Ni12Ho2P7 (No. 174) / r²SCAN / formation energy -0.82 eV/atom
Al2Ni2Se5 (No. 164) / r²SCAN+rVV10 / formation energy -0.69 eV/atom
KMg4As3 (R-3m) / r²SCAN+rVV10 / formation energy -0.79 eV/atom
CuSc2P4O14 (No. 14) / r²SCAN+U / formation energy -2.77 eV/atom
bcc V / r²SCAN / formation energy 0.00 eV/atom
BiAu6PtBa2 (No. 12) / r²SCAN / formation energy -0.49 eV/atom
Rb2GeTe3 (C2/m) / r²SCAN+rVV10 / formation energy -0.75 eV/atom
AlAgLa2 (No. 25) / r²SCAN / formation energy -0.32 eV/atom
RhMgGe2 (No. 63) / r²SCAN / formation energy -0.41 eV/atom
Cu3Cs3P2 (No. 166) / r²SCAN+rVV10 / formation energy -0.39 eV/atom
Mn7Zr5 (No. 2) / r²SCAN / formation energy -0.10 eV/atom
ScCuSrTe3 (No. 11) / r²SCAN+rVV10 / formation energy -1.30 eV/atom
IrLaSbO (No. 129) / r²SCAN / formation energy -1.92 eV/atom
ErHO (No. 216) / r²SCAN / formation energy -2.56 eV/atom
SrBa2Na4As4 (No. 71) / r²SCAN+rVV10 / formation energy -0.96 eV/atom
La4In2S (C2/m) / r²SCAN / formation energy -1.05 eV/atom
GaPO4 (No. 148) / r²SCAN / formation energy -2.27 eV/atom [measured: GaPO4 (trigonal, P3121): formation enthalpy -1413 kJ/mol]
CoCu2F6 (No. 9) / r²SCAN+U / formation energy -1.93 eV/atom
Cr5WV6 (No. 65) / r²SCAN / formation energy 0.04 eV/atom
YSc3Rh2 (Pmc21) / r²SCAN / formation energy -0.70 eV/atom
ZnRb2Sb2 (No. 12) / r²SCAN+rVV10 / formation energy -0.42 eV/atom
Fe13Si2 (No. 12) / r²SCAN / formation energy -0.13 eV/atom
Pr2LaN3 (No. 71) / r²SCAN / formation energy -1.51 eV/atom
GaNiSi (No. 216) / r²SCAN / formation energy -0.35 eV/atom